Calculated properties

DFT-PBEsol predicts that In2HfSiO7 (space group Cm) has a formation energy of -2.46 eV per atom.
vdW-DF-cx gives Hf3CN2 (space group P-3m1) an average DOS within approximately ±0.4 eV of the Fermi level of 0.277 states/eV per atom.
As measured, SiO2 (amorphous, fused silica) has a band gap of 9.0 eV (298 K). HSE03 gives SiO2 (space group P6222) a theoretical VBM–CBM gap of 7.22 eV.
DFT-PBEsol gives cadmium on the silver site in Zr2AgCuSi4 (space group P-4m2) (1 in 4) a unit cell dimension a of 3.720 Å, a c-axis lattice parameter of 9.190 Å, a ⟨d⟩ from the doped site to its 8 NNs of 2.627 Å and a change in cell volume per atom of 0.458 %.
PET-MAD-S 1.6 (machine-learned potential) predicts that ordered NbMo1.5W0.5 (space group P3m1) has a Voigt–Reuss–Hill shear modulus of 78.15 GPa, a polycrystalline Young's modulus (Hill) of 203.5 GPa, a largest normal-mode wavenumber at the simulation cell's Brillouin-zone center of 226.7 cm^-1 and a mixing enthalpy with respect to P-3m1 NbMo2 and P-3m1 NbW2 of 2.893 meV atom⁻¹.
SCAN gives the (010) surface of B3SbAs2 (space group Imm2) (20.9 Å film) a theoretical VBM–CBM gap of 0.17 eV.
PBE+D3(BJ) predicts that an atomically thin sheet of ordered W0.5Mo0.5S2 (space group Pmma) (3 layers) has a VBM depth below vacuum of 5.22 eV.
DFT-PBEsol gives TaNb (space group Pm-3m) a V/N of 17.6 Å³ per atom.